When AgCu2In2Ni3 (space group R3m, #160) is calculated with MACE-MPA-0 (machine-learned potential), the stiffness matrix element C11 is 199.0 GPa, the stiffness matrix element C12 is 99.24 GPa, the stiffness matrix element C13 is 70.93 GPa, the stiffness matrix element C33 is 213.8 GPa and the stiffness matrix element C44 is 19.34 GPa. When C4HfSi2W (space group P3m1, #156) (P3m1 chemical order, 20% hetero-pairs) is calculated with hybrid DFT (HSE06), the density of electronic states g(E) within roughly 0.4 eV on either side of the Fermi level is 0.255 states/eV per atom. In experiments on Cs2O (hexagonal, R-3m), the density is 4.65 g/cm³ (298 K). When Cs2O (cesium monoxide) (space group Pnma, #62) is calculated with DFT (r2SCAN), the D_calc is 5.033 g/cc, the nearest-neighbor distance averaged over all atoms is 2.743 Å, the a is 7.035 Å, the cell length b is 5.382 Å, the unit-cell parameter c is 9.823 Å and the minimum distance from Cs to any other atom is 2.724 Å. When MnPtRhTa (space group I-4m2, #119) is calculated with DFT (PBEsol), the ΔE_f is -0.51 eV per atom. We ran DFT (LDA) on Ca2GeS4 (space group P21/m, #11) (remark: doubtful: it includes the strain energy of another functional's geometry) and found that its ΔE_f is -1.45 eV per atom. When SiBr4 (space group C2/c) (at 8 GPa) is calculated with rVV10 (remark: doubtful), the harmonic mean of the directional hole effective masses is 1.149 m₀. Experiment gives AgBiTe2 (rocksalt (B1), Fm-3m) a band gap of 0.3 eV. We ran DFT (r2SCAN) on AgBiTe2 (space group P4/mmm) and found that its computed bandgap energy is 0.00 eV. When CuPd12Sn3 (space group P4/mmm, #123) is calculated with MACE-MPA-0 (machine-learned potential) (remark: without LO-TO splitting), the highest phonon wavenumber at q = 0 (without LO–TO splitting) is 197 cm⁻¹.